Computed values

According to DFT (PBEsol), a nanosheet of tungsten disulphide has an IP of 5.7 eV. According to DFT (PBEsol), the (11-20) surface of wurtzite InAs (P63mc) (4.3 Å film) has an IP of 5.3 eV. Experimentally, InAs (F-43m) has an ionisation energy of 5.42 eV.